DFT results

compound	space group	functional	theoretical band gap E_g [eV]
ordered Mg2Ta0.5Nb0.5N3	Cm, monoclinic	mBJ	3.5